Simulation summary

formula & case & method & remark & result \\
\hline
dangling O bond (one Ge back-bond) in the near-interface region of GeO$_{2}$ on Ge(110) & 1.6 Å into the amorphous GeO2 from interface 1 & hybrid DFT (HSE06) & one site in one model; the defect moves or rebonds away from this site; a nearby site is lower; a lower state of another sort isn't counted; its rebonding leaves an atom further out short of a bond; this method missed its lab check & trap energy E$_{T}$ − E$_{V}$ for the 0/-1 transition, referenced to the Ge valence band 0.54 eV \\
H interstitial close to the Ge(001)/Al$_{2}$O$_{3}$ interface & 4.6 Å into the amorphous Al2O3 from interface 1, the upper (001) face of Ge against Al2O3, bonded to 1 O at charge +1, bonded to 2 Al at charge -1 & DFT (r2SCAN) & one site in one model; one charge is only metastable; includes a wider rearrangement of the stack; the same calculation in HSE06 missed its lab check & trap energy E$_{T}$ − E$_{V}$ for the +1/-1 transition, referenced to the Ge valence band 1.71 eV \\